Calculated properties

| compound | symmetry | system | functional | remark | result | experiment |
|---|---|---|---|---|---|---|
| barium monosulfide (BaS) | Pm-3m, No. 221 | - | GLLB-SC | doubtful | direction-averaged hole mass mh (harmonic mean) 0.539 mₑ | - |
| ordered Sr0.5Ca0.5SO4 | R-3, No. 148 | - | MVS | - | direction-averaged hole mass mh (harmonic mean) 2.881 mₑ | - |
| 15R-zinc monosulfide | R3m, No. 160 | -0.75% uniaxial deformation along [0001] | PBEsol | - | direction-averaged hole mass mh (harmonic mean) 0.396 mₑ; energy relative to the unstrained structure 0.489 meV/atom; tension-positive uniaxial stress -0.944 GPa | unstrained ZnS (phase not stated): hole mass 0.58 m_e |
| Mg2VO3 | Immm, No. 71 | - | vdW-DF-C09 | doubtful | direction-averaged hole mass mh (harmonic mean) 2.211 mₑ | - |
| ethanenitrile (C2H3N) | Cmc21, No. 36 | at 3 GPa | mBEEF | doubtful | direction-averaged hole mass mh (harmonic mean) 1.587 mₑ | - |
| Rb2CuBr7 | I4/mmm, No. 139 | - | PBEsol | doubtful | direction-averaged hole mass mh (harmonic mean) 0.912 mₑ | - |
| Ba2ZnO3 | Immm | - | PBEsol+D3(BJ) | - | direction-averaged hole mass mh (harmonic mean) 1.445 mₑ | - |
| SnCd3S4 | Pm | - | LDA | - | direction-averaged hole mass mh (harmonic mean) 0.784 mₑ | - |
| InNbO4 | P2/c | +0.5% uniaxial strain along [010] | r2SCAN | doubtful | direction-averaged hole mass mh (harmonic mean) 1.991 mₑ | - |
| Mg2CdS2Te | Cmc21, No. 36 | +4.5% isotropic strain within the (001) plane | GLLB-SC | - | direction-averaged hole mass mh (harmonic mean) 1.275 mₑ | - |
| C12H16CdN2S8 | C2/m | -0.8% biaxial strain in the (010) plane | LDA | doubtful | direction-averaged hole mass mh (harmonic mean) 2.943 mₑ | - |
| C12H16NiO2Se8 | P-1, No. 2 | lattice parameters set to C12H16NiO2S8 values | HSE06+D3(BJ) | doubtful | direction-averaged hole mass mh (harmonic mean) 1.414 mₑ | - |
| ordered Y2Ga0.5In0.5N3 | C2/m, No. 12 | - | MS2 | - | direction-averaged hole mass mh (harmonic mean) 0.561 mₑ | - |
| BeHg2ZnTe4 | P-4m2 | - | r2SCAN | - | direction-averaged hole mass mh (harmonic mean) 0.147 mₑ; Hill shear modulus 20.21 GPa; Hill-averaged Young's modulus 53.00 GPa; elastic tensor component C11 77.26 GPa; elastic tensor component C12 23.40 GPa | - |
| C2H6S2 | P212121, No. 19 | +4.5% shear deformation between [100] and [010] | r2SCAN+D3(BJ) | - | direction-averaged hole mass mh (harmonic mean) 3.739 mₑ; energy relative to the unstrained structure 0.461 meV/atom; shearing stress (τ) 0.235 GPa | - |
| Be2Mg3Se2Te3 | R3m, No. 160 | -1% isotropic strain within the (0001) plane | r2SCAN | - | direction-averaged hole mass mh (harmonic mean) 0.488 mₑ; energy relative to the unstrained structure 1.529 meV/atom; mean in-plane stress σ∥ (positive = tensile) -0.925 GPa | - |
| C3H5AuClN | P21/m | - | HLE17 | - | direction-averaged hole mass mh (harmonic mean) 3.912 mₑ | - |
| ordered Mg1.5Zn0.5SnO3 | P4mm, No. 99 | at 1.5 GPa | r2SCAN+D3(BJ) | - | direction-averaged hole mass mh (harmonic mean) 1.835 mₑ | - |
| CaGeS2O8 | R-3m, No. 166 | - | PBEsol | - | direction-averaged hole mass mh (harmonic mean) 1.335 mₑ | - |
| RbCuAg2Se2 | C2/m, No. 12 | - | PBEsol | - | direction-averaged hole mass mh (harmonic mean) 0.521 mₑ; Hill shear modulus 9.07 GPa; Hill-averaged Young's modulus 22.67 GPa; isotropic Poisson ratio (VRH) 0.249; vL (polycrystal) 2.321 km s⁻¹ | - |
| scandium thiophosphate (ScPS4) | P-1, No. 2 | -1.5% isotropic strain within the (001) plane | rMS-RPBEl | - | direction-averaged hole mass mh (harmonic mean) 1.249 mₑ | - |
| NaGeBiTe3 | P3m1 | -1% uniaxial strain along [0001] | PBEsol | - | direction-averaged hole mass mh (harmonic mean) 0.416 mₑ; energy relative to the unstrained structure 0.400 meV/atom; tension-positive uniaxial stress -0.378 GPa | - |
| sphalerite-type cadmium(II) selenide | - | +1.5% uniaxial deformation along [111] | r2SCAN | - | direction-averaged hole mass mh (harmonic mean) 0.234 mₑ; energy relative to the unstrained structure 1.064 meV/atom; tension-positive uniaxial stress 0.903 GPa | unstrained CdSe (P63mc): hole mass 0.6 m_e |
| M-gadolinium orthoniobate | - | +2% uniaxial deformation along [010] | HSE06 | - | direction-averaged hole mass mh (harmonic mean) 1.565 mₑ; highest spin magnetic moment among all atomic sites 6.939 μ_B | - |
| alpha-nickel(II) molybdate | C2/m, No. 12 | +2.4% isotropic strain within the (100) plane | r2SCAN+rVV10 | doubtful | direction-averaged hole mass mh (harmonic mean) 3.669 mₑ | - |
| SnTiCl6 | Fm-3m, No. 225 | - | optB86b-vdW | - | direction-averaged hole mass mh (harmonic mean) 0.341 mₑ | - |
| RnF3 | P21/c, No. 14 | lattice parameters set to XeF3 values | r2SCAN+D3(BJ) | doubtful | direction-averaged hole mass mh (harmonic mean) 4.650 mₑ | - |
| ordered Hg0.2Mg0.8S | I-4, No. 82 | under uniaxial strain of +4.5% in the [110] direction, other dimensions fixed | r2SCAN | - | direction-averaged hole mass mh (harmonic mean) 0.803 mₑ; energy relative to the unstrained structure 12.09 meV/atom; tension-positive uniaxial stress 3.693 GPa | - |
| ordered Sn0.5Ge0.5Bi2Se4 | R3m, No. 160 | - | PBEsol | - | direction-averaged hole mass mh (harmonic mean) 0.663 mₑ; median optical transition energy E_med 2.431 eV | - |
| C10H22Cl4Se2Sn | C2/c, No. 15 | at 2 GPa | rVV10 | doubtful | direction-averaged hole mass mh (harmonic mean) 4.444 mₑ | - |
| NaAuCl4 | C2/c | - | r2SCAN | doubtful | direction-averaged hole mass mh (harmonic mean) 2.317 mₑ | - |
| rhombohedral S | R-3 | +0.75% biaxial strain in the (0001) plane | LDA | - | direction-averaged hole mass mh (harmonic mean) 1.817 mₑ; energy relative to the unstrained structure 0.326 meV/atom; mean in-plane stress σ∥ (positive = tensile) 0.397 GPa | - |